{"compound": "LiYS₂", "space_group": "R-3m", "method": "r2SCAN", "formation energy [eV atom⁻¹]": -2.12}
{"compound": "Cs2LaGaTe4", "space_group": "C2/m", "method": "r2SCAN", "formation energy [eV atom⁻¹]": -1.24}
{"compound": "Mn3FeGe2", "space_group": "Ibam", "method": "r2SCAN", "rigidity modulus [GPa]": 30, "tensile modulus [GPa]": 81}
{"compound": "Cs₆TlGaSb₄(10-1) slab", "space_group": "P2₁/m", "method": "r2SCAN", "surface energy σ [J/m²]": 0.12}